First-principles data

Ba4Ni (space group Pm-3m) by DFT (PBEsol) (remark: without LO-TO splitting) => top zone-centre optical mode 99 cm⁻¹